At the r2SCAN+D3(BJ) level, monoclinic C6H8N2 [P2_1/c] (at 6 GPa) shows a lattice parameter a of 4.950 Å, a lattice parameter b of 4.572 Å, a lattice parameter c of 10.05 Å, a mass density of 1.646 g/cm3, a mean nearest-neighbour (NN) spacing of 1.145 Å and a distance from nitrogen to the closest atom in its first coordination shell of 1.325 Å.